Computed values

| Formula | Symmetry | Case | Theory | Remark | Result |
|---|---|---|---|---|---|
| Zr3GaC | Pm-3m | - | HSE06 | - | density of states N(E) averaged over approximately EF ± 0.2 eV 0.358 states/eV per atom; Voigt–Reuss–Hill shear modulus 86.35 GPa; polycrystalline Young's modulus (Hill) 216.8 GPa; elastic stiffness constant C11 308.1 GPa; elastic stiffness constant C12 67.79 GPa; elastic stiffness constant C44 69.06 GPa |
| tetragonal V2WAl | #131 | - | LDA | - | density of states N(E) averaged over approximately EF ± 0.2 eV 1.026 states/eV per atom |
| tetragonal V3NbCo2 | #123 | - | LDA | - | density of states N(E) averaged over approximately EF ± 0.2 eV 1.708 states/eV per atom; largest on-site spin moment 0.000 Bohr magnetons |
| tetragonal Ni5GaSe2 | #139 | -2% isotropic strain within the (001) plane | TASK | - | density of states N(E) averaged over approximately EF ± 0.2 eV 0.468 states/eV per atom |
| tetragonal Ti7Sn | #139 | with the lattice vectors of V7Sn | GGA-PBEsol | - | density of states N(E) averaged over approximately EF ± 0.2 eV 1.128 states/eV per atom; elastic stiffness constant C11 275.3 GPa; elastic stiffness constant C12 132.5 GPa; elastic stiffness constant C13 235.8 GPa; elastic stiffness constant C33 239.8 GPa; elastic stiffness constant C44 70.02 GPa |
| orthorhombic V3B4 | #71 | - | LDA | - | density of states N(E) averaged over approximately EF ± 0.2 eV 0.417 states/eV per atom |
| trigonal RbCuAlF6 | #149 | - | GGA-PBEsol | doubtful: the average over energy may be far from the value at the Fermi level itself, and can even change the other way | density of states N(E) averaged over approximately EF ± 0.2 eV 0.582 states/eV per atom |
| cubic Re3Ge | #223 | - | LDA (VWN) | - | density of states N(E) averaged over approximately EF ± 0.2 eV 0.925 states/eV per atom |